DFT results

When ZnAg3Ca3 (C2/m) is calculated with DFT-r2SCAN, the plasma frequency is 3.73 eV, the rms Fermi velocity is 5.31 ×10⁵ m/s, the resistivity times mean free path is 20.3 ×10⁻¹⁶ Ω m², the lowest plasma frequency is 2.92 eV, the highest plasma frequency is 4.09 eV and the resistivity times mean free path along best axis is 17.0 ×10⁻¹⁶ Ω m².

We ran DFT-r2SCAN on Cu3RhSr2 (Fmmm) and found that its plasma frequency is 3.82 eV, its rms Fermi velocity is 5.49 ×10⁵ m/s, its resistivity times mean free path is 19.5 ×10⁻¹⁶ Ω m², its lowest plasma frequency is 3.19 eV, its highest plasma frequency is 4.20 eV and its resistivity times mean free path along best axis is 15.4 ×10⁻¹⁶ Ω m².

We ran DFT-r2SCAN on Sn2Pd8S (Immm) and found that its plasma frequency is 4.01 eV, its rms Fermi velocity is 5.70 ×10⁵ m/s, its resistivity times mean free path is 19.4 ×10⁻¹⁶ Ω m², its lowest plasma frequency is 2.21 eV, its highest plasma frequency is 5.68 eV and its resistivity times mean free path along best axis is 10.4 ×10⁻¹⁶ Ω m².

We ran DFT-r2SCAN on Pt6NiCr (P4/mmm) and found that its plasma frequency is 5.64 eV, its rms Fermi velocity is 3.62 ×10⁵ m/s, its resistivity times mean free path is 6.05 ×10⁻¹⁶ Ω m², its lowest plasma frequency is 5.56 eV, its highest plasma frequency is 5.68 eV and its resistivity times mean free path along best axis is 6.00 ×10⁻¹⁶ Ω m².

We ran DFT-r2SCAN on Ti4Ir5Al (P4/mmm) and found that its plasma frequency is 4.92 eV, its rms Fermi velocity is 3.57 ×10⁵ m/s, its resistivity times mean free path is 7.97 ×10⁻¹⁶ Ω m², its lowest plasma frequency is 1.57 eV, its highest plasma frequency is 5.92 eV and its resistivity times mean free path along best axis is 5.63 ×10⁻¹⁶ Ω m².

We ran DFT-r2SCAN on Mn8Si (Fmm2) and found that its plasma frequency is 3.17 eV, its rms Fermi velocity is 2.84 ×10⁵ m/s, its resistivity times mean free path is 15.1 ×10⁻¹⁶ Ω m², its lowest plasma frequency is 3.08 eV, its highest plasma frequency is 3.28 eV and its resistivity times mean free path along best axis is 14.5 ×10⁻¹⁶ Ω m².

When CrGeON (P4/mmm) is calculated with DFT-r2SCAN, the plasma frequency is 5.87 eV, the rms Fermi velocity is 6.72 ×10⁵ m/s, the resistivity times mean free path is 10.1 ×10⁻¹⁶ Ω m², the lowest plasma frequency is 2.50 eV, the highest plasma frequency is 6.97 eV and the resistivity times mean free path along best axis is 7.33 ×10⁻¹⁶ Ω m².

When CaLa3Al8 (R3m) is calculated with DFT-r2SCAN, the plasma frequency is 3.10 eV, the rms Fermi velocity is 3.45 ×10⁵ m/s, the resistivity times mean free path is 19.3 ×10⁻¹⁶ Ω m², the lowest plasma frequency is 2.99 eV, the highest plasma frequency is 3.15 eV and the resistivity times mean free path along best axis is 18.2 ×10⁻¹⁶ Ω m².

We ran r2SCAN+rVV10 on Bi2AuSr (Cmcm) and found that its plasma frequency is 2.70 eV, its rms Fermi velocity is 5.23 ×10⁵ m/s, its resistivity times mean free path is 38.8 ×10⁻¹⁶ Ω m², its lowest plasma frequency is 1.68 eV, its highest plasma frequency is 3.16 eV and its resistivity times mean free path along best axis is 30.0 ×10⁻¹⁶ Ω m².

We ran DFT-r2SCAN on AuPdNiMn (I-4m2) and found that its plasma frequency is 3.51 eV, its rms Fermi velocity is 2.61 ×10⁵ m/s, its resistivity times mean free path is 12.6 ×10⁻¹⁶ Ω m², its lowest plasma frequency is 3.21 eV, its highest plasma frequency is 3.65 eV and its resistivity times mean free path along best axis is 12.3 ×10⁻¹⁶ Ω m².

We ran DFT-r2SCAN on Pd2Mg2Si (C2/c) and found that its plasma frequency is 4.55 eV, its rms Fermi velocity is 6.52 ×10⁵ m/s, its resistivity times mean free path is 16.5 ×10⁻¹⁶ Ω m², its lowest plasma frequency is 3.40 eV, its highest plasma frequency is 5.66 eV and its resistivity times mean free path along best axis is 11.0 ×10⁻¹⁶ Ω m².

When ZnMg5 (P4/mmm) is calculated with DFT-r2SCAN, the plasma frequency is 8.09 eV, the rms Fermi velocity is 11.5 ×10⁵ m/s, the resistivity times mean free path is 9.01 ×10⁻¹⁶ Ω m², the lowest plasma frequency is 7.99 eV, the highest plasma frequency is 8.28 eV and the resistivity times mean free path along best axis is 8.63 ×10⁻¹⁶ Ω m².

We ran DFT-r2SCAN on PdEuSi (P2_13) and found that its plasma frequency is 2.04 eV, its rms Fermi velocity is 2.92 ×10⁵ m/s, its resistivity times mean free path is 41.1 ×10⁻¹⁶ Ω m² and its spin polarisation of current is -44 %.

When Ti4AsN3 (P63/mmc) is calculated with DFT-r2SCAN, the plasma frequency is 2.79 eV, the rms Fermi velocity is 3.22 ×10⁵ m/s, the resistivity times mean free path is 22.5 ×10⁻¹⁶ Ω m², the lowest plasma frequency is 2.76 eV, the highest plasma frequency is 2.85 eV and the resistivity times mean free path along best axis is 22.4 ×10⁻¹⁶ Ω m².

We ran DFT-r2SCAN on Ir2MnZr3 (P4/mmm) and found that its plasma frequency is 4.13 eV, its rms Fermi velocity is 4.50 ×10⁵ m/s, its resistivity times mean free path is 13.9 ×10⁻¹⁶ Ω m², its lowest plasma frequency is 1.37 eV, its highest plasma frequency is 4.97 eV and its resistivity times mean free path along best axis is 9.78 ×10⁻¹⁶ Ω m².

When SrCu8P4 (I4/m) is calculated with DFT-r2SCAN, the plasma frequency is 3.44 eV, the rms Fermi velocity is 4.80 ×10⁵ m/s, the resistivity times mean free path is 20.8 ×10⁻¹⁶ Ω m², the lowest plasma frequency is 2.73 eV, the highest plasma frequency is 4.53 eV and the resistivity times mean free path along best axis is 12.4 ×10⁻¹⁶ Ω m².

We ran DFT-r2SCAN on In2Sr3Ge2 (Immm) and found that its plasma frequency is 2.41 eV, its rms Fermi velocity is 5.16 ×10⁵ m/s, its resistivity times mean free path is 44.6 ×10⁻¹⁶ Ω m², its lowest plasma frequency is 0.90 eV, its highest plasma frequency is 3.00 eV and its resistivity times mean free path along best axis is 25.6 ×10⁻¹⁶ Ω m².

When YMgSn (Pnma) is calculated with DFT-r2SCAN, the plasma frequency is 2.66 eV, the rms Fermi velocity is 3.83 ×10⁵ m/s, the resistivity times mean free path is 28.8 ×10⁻¹⁶ Ω m², the lowest plasma frequency is 2.13 eV, the highest plasma frequency is 3.03 eV and the resistivity times mean free path along best axis is 24.1 ×10⁻¹⁶ Ω m².

When Rh2NiLa2 (Cmce) is calculated with DFT-r2SCAN, the plasma frequency is 2.43 eV, the rms Fermi velocity is 3.25 ×10⁵ m/s, the resistivity times mean free path is 28.8 ×10⁻¹⁶ Ω m², the lowest plasma frequency is 2.31 eV, the highest plasma frequency is 2.57 eV and the resistivity times mean free path along best axis is 25.8 ×10⁻¹⁶ Ω m².

When IrLuSi (Pnma) is calculated with DFT-r2SCAN, the plasma frequency is 2.48 eV, the rms Fermi velocity is 3.74 ×10⁵ m/s, the resistivity times mean free path is 31.5 ×10⁻¹⁶ Ω m², the lowest plasma frequency is 1.95 eV, the highest plasma frequency is 2.85 eV and the resistivity times mean free path along best axis is 24.6 ×10⁻¹⁶ Ω m².

When BaAgGa2Sn (Imm2) is calculated with DFT-r2SCAN, the plasma frequency is 4.58 eV, the rms Fermi velocity is 7.13 ×10⁵ m/s, the resistivity times mean free path is 17.8 ×10⁻¹⁶ Ω m², the lowest plasma frequency is 3.57 eV, the highest plasma frequency is 5.36 eV and the resistivity times mean free path along best axis is 13.3 ×10⁻¹⁶ Ω m².

When La2Pd5Ga3 (Ibam) is calculated with DFT-r2SCAN, the plasma frequency is 3.06 eV, the rms Fermi velocity is 3.65 ×10⁵ m/s, the resistivity times mean free path is 21.2 ×10⁻¹⁶ Ω m², the lowest plasma frequency is 2.46 eV, the highest plasma frequency is 3.44 eV and the resistivity times mean free path along best axis is 18.2 ×10⁻¹⁶ Ω m².

We ran DFT-r2SCAN on Sn3Ga8In3 (Immm) and found that its plasma frequency is 6.17 eV, its rms Fermi velocity is 9.13 ×10⁵ m/s, its resistivity times mean free path is 12.6 ×10⁻¹⁶ Ω m², its lowest plasma frequency is 5.52 eV, its highest plasma frequency is 6.91 eV and its resistivity times mean free path along best axis is 10.5 ×10⁻¹⁶ Ω m².

When TiNbMnRu (P4mm) is calculated with DFT-r2SCAN, the plasma frequency is 3.95 eV, the rms Fermi velocity is 5.53 ×10⁵ m/s, the resistivity times mean free path is 19.3 ×10⁻¹⁶ Ω m², the lowest plasma frequency is 3.53 eV, the highest plasma frequency is 4.15 eV and the resistivity times mean free path along best axis is 17.9 ×10⁻¹⁶ Ω m².